HSE06 gives CaAgBi [P6₃mc] (pressurized to 6 GPa) a volume of 24.2 Å³/atom. r2SCAN gives Y2Pd12BiP [I4/mmm] a volume of 16.8 Å³/atom.